Q: What does PET-OMat-S+D3(BJ) (machine-learned potential) give for Ca4MgTe5 (R-3m)?
A: The bulk modulus K is 43 GPa.

Q: What does PET-OMat-S (machine-learned potential) give for trigonal zinc antimonate (No. 162)?
A: The bulk modulus K is 119 GPa.

Task: estimate the r2SCAN meta-GGA result for tetragonal Co3Ru2 (No. 123).
Answer: bulk modulus K 195 GPa

Task: estimate the SevenNet-l3i5 (machine-learned potential) result for tetragonal YSb2O4Cl (No. 123).
Answer: bulk modulus K 75 GPa

Q: What does PET-OMAD-S (machine-learned potential) give for rhombohedral SrZrSb2 (No. 166)?
A: The bulk modulus K is 56 GPa.

Q: What does MACE-MPA-0 (machine-learned potential) give for PdPtSi2 (P4mm)?
A: The bulk modulus K is 176 GPa.

Task: estimate the HSE06 hybrid DFT result for tetragonal K5AgO2Te (No. 123).
Answer: bulk modulus K 23 GPa

Q: What does GGA-PBEsol give for In2AlP2As (Cm)?
A: The bulk modulus K is 69 GPa.

Q: What does r2SCAN meta-GGA give for TiZnPb2 (P4/mmm)?
A: The bulk modulus K is 70 GPa.

Q: What does GGA-PBEsol give for tetragonal V3NbCo2 (No. 123)?
A: The bulk modulus K is 192 GPa.

Task: estimate the PET-OMat-S (machine-learned potential) result for tetragonal Ag2CuAl (No. 123).
Answer: bulk modulus K 99 GPa

Task: estimate the GGA-PBEsol result for trigonal BaAl2Ti2O8 (No. 147).
Answer: bulk modulus K 77 GPa

Q: What does GGA-PBEsol give for Ti3Nb2Cr2 (C2/m)?
A: The bulk modulus K is 164 GPa.

Q: What does r2SCAN meta-GGA give for orthorhombic YPd (No. 63)?
A: The bulk modulus K is 89 GPa.

Q: What does DFT-LDA give for tetragonal Ru2RhAl (No. 123)?
A: The bulk modulus K is 270 GPa.

Task: estimate the GGA-PBEsol result for rhombohedral TlRhSe2 (No. 166).
Answer: bulk modulus K 62 GPa

Task: estimate the PET-MAD-S 1.6 (machine-learned potential) result for Ag7Al (P-1).
Answer: bulk modulus K 84 GPa

Q: What does DFT-LDA give for Ca2TeCl2 (P-3m1)?
A: The bulk modulus K is 48 GPa.

Task: estimate the HISS result for tetragonal Hf5WZn2 (No. 139) (remark: doubtful: the cell is unstable against strain in DFT).
Answer: bulk modulus K 135 GPa

Task: estimate the rVV10 result for orthorhombic HgVS2 (No. 26) (spins ferromagnetic).
Answer: bulk modulus K 46 GPa

Task: estimate the PET-OMat-S (machine-learned potential) result for Ta2Ga (I4/mmm).
Answer: bulk modulus K 171 GPa

Q: What does PET-MAD-S 1.6 (machine-learned potential) give for orthorhombic BaPdBi2 (No. 63)?
A: The bulk modulus K is 51 GPa.

Q: What does PET-OMAD-S (machine-learned potential) give for tetragonal BeMg3S4 (No. 121) (on the lattice of BeCd3S4)?
A: The bulk modulus K is 49 GPa.

Q: What does PET-OMat-S (machine-learned potential) give for hexagonal YAuSi (No. 194)?
A: The bulk modulus K is 93 GPa.

Q: What does HSE06 hybrid DFT give for tetragonal La2YO2 (No. 139)?
A: The bulk modulus K is 42 GPa.

Q: What does SevenNet-0 (machine-learned potential) give for monoclinic Li2Ga2O3Te (No. 5)?
A: The bulk modulus K is 45 GPa.

Task: estimate the GGA-PBEsol result for hexagonal RbTlSc2Se4 (No. 187) (on the lattice of RbTlSc2S4).
Answer: bulk modulus K 77 GPa

Q: What does PET-MAD-S 1.6 (machine-learned potential) give for tetragonal YIn2AlAs4 (No. 139)?
A: The bulk modulus K is 75 GPa.

Q: What does GGA-PBEsol give for hexagonal RhCo7 (No. 187)?
A: The bulk modulus K is 243 GPa.

Q: What does GGA-PBEsol give for GaAl2Bi3 (P3m1)?
A: The bulk modulus K is 43 GPa.

Task: estimate the GGA-PBEsol result for cubic zirconium monotelluride (No. 225).
Answer: bulk modulus K 96 GPa

Q: What does r2SCAN meta-GGA give for In3AlSb2As2 (P3m1)?
A: The bulk modulus K is 52 GPa.